First-principles data

IrBe in Pm-3m; RPBE (remark: +0.05 eV on another face); ΔE(*H) − ΔE(*NH$_2$) (GGA-RPBE): -0.39 eV
shandite-type Ni$_3$In$_2$Se$_2$; PBEsol; E$_{form}$: -0.35 eV per atom
Ti2SiAsTe2 in P-4m2; r2SCAN; mean atomic volume: 21.8 Å^3/atom
orthorhombic TiNbMo in No. 42, (011) surface plane; r2SCAN; E$_{surf}$: 2.41 J m-2
BaTaO3 in Pm-3m, (211) surface; r²SCAN+rVV10; E$_{surf}$: 1.57 J m-2
tetragonal La$_3$Si in No. 86, (001) surface plane; PBEsol; E$_{surf}$: 0.92 J m-2
orthorhombic Nb$_5$B$_6$ in No. 65, isolated Pd impurity; r2SCAN; palladium heat of solution: 1.53 eV; heat of solution of palladium at its solubility limit: 1.80 eV; relaxation volume of the Pd solute: -1.3 Å^3
enargite-type Cu$_3$PS$_4$, no spin; r2SCAN; volumetric mass density: 4.24 g/cm3; cohesive energy (E$_{coh}$): 3.73 eV per atom
cubic Cd$_2$TiO$_4$ in No. 227; a fit to the RPA's screening (on r²SCAN's bands); range-separation parameter of the model dielectric function: 1.41 Å⁻¹
CaMg3Zn12Se16 in I-4m2; r²SCANh; mean atomic volume: 24.0 Å^3/atom
tetragonal LaIr$_2$Ge$_2$ in No. 129, (100) surface plane; r²SCAN+rVV10; E$_{surf}$: 1.61 J m-2
monoclinic Ni$_5$Ge$_3$ in No. 15, (31-3) surface plane, no spin; r2SCAN; workfunction: 4.87 eV
Cu2ZnSnS4 in I-4; an optimally tuned hybrid (PBE-based); tuned short-range Fock exchange fraction α: 24.0 %; Wannier spread Ω of the orbital used for tuning: 3.74 Å²
monoclinic Hf$_{36}$C$_{30}$N in No. 12, no spin; r2SCAN; volumetric mass density: 12.57 g/cm3; cohesive energy (E$_{coh}$): 7.98 eV per atom; DOS at E$_F$: 0.204 per eV per atom
triclinic CaMgP$_2$O$_7$ in No. 2; r²SCAN+U; volumetric mass density: 3.14 g/cm3; decomposition energy (negative if stable): 0 meV/atom
orthorhombic Y$_2$Pt$_4$Ga$_3$ in No. 64, (021) surface plane; r2SCAN; E$_{surf}$: 1.29 J m-2
SiSe2 in P42/nmc; HSE06+D3; E$_{form}$: -0.46 eV per atom; vs observed: SiSe2 (phase not stated): formation enthalpy -177.6 kJ/mol, or -0.6136 eV/atom (single crystal, 298.15 K, fluorine combustion calorimetry)
rhombohedral Ca$_2$Zn$_{15}$Al$_2$ in No. 166; r2SCAN; volumetric mass density: 6.11 g/cm3; decomposition energy (negative if stable): 18 meV/atom; cohesive energy (E$_{coh}$): 1.97 eV per atom; DOS at E$_F$: 0.22 per eV per atom
orthorhombic NdPt in No. 63; r2SCAN (remark: 4f levels left out); calculated band-gap energy: 0.00 eV
hexagonal Mo<sub>3</sub>RbTe<sub>3</sub> in P6<sub>3</sub>/m, hexagonal; r²SCAN+rVV10; volumetric mass density: 6.50 g/cm3; decomposition energy (negative if stable): -75 meV/atom; cohesive energy (E$_{coh}$): 4.35 eV per atom
tetragonal NiMn$_2$N$_2$ in No. 139, (001) surface plane; r2SCAN (remark: on (001), next to Mn and N); H$_2$ dissociation barrier starting from the gas-phase molecule at the r2SCAN level: 1.094 eV; r2SCAN dissociative adsorption energy of H$_2$ (adjacent fragments): 0.76 eV; r2SCAN transition-state energy for H$_2$ dissociation: 1.09 eV
monoclinic Fe$_8$PdGa$_7$Te$_8$O$_{48}$ in No. 5; r2SCAN; E$_{form}$: -1.41 eV per atom
rhombohedral Sc$_2$SiS in No. 166, (10-14) surface plane; RPBE; RPBE-calculated nitrogen adsorption energy ΔE_N*: -0.82 eV
monoclinic Ag$_2$ZnSiTe$_2$Se$_2$ in No. 5; HSE06; calculated band-gap energy: 1.25 eV